Computed values

In the lab, NiTe (P63/mmc) shows a density of 8.08 g/cm³ (NiAs type, powder, pycnometry) and a cohesive energy of 660 kJ/mol, or 3.42 eV per atom (heats of formation). When NiAs-type NiTe [P63/mmc, hexagonal] is calculated with r²SCAN, the density is 8.36 g/cm³, the cohesive energy is 3.61 eV/atom and the states at Fermi level is 0.624 per eV per atom. We ran r²SCAN on tetragonal C4CaO4 [I41/amd, tetragonal] and found that its net magnetic moment is 0.00 μB per atom. We ran r²SCAN on the (112) surface of Li4MgHg3 [Immm] and found that its surface energy is 0.68 J/m². We ran OFR2 on MnFeCo2 [P4/mmm] and found that its formation energy is -0.13 eV per atom.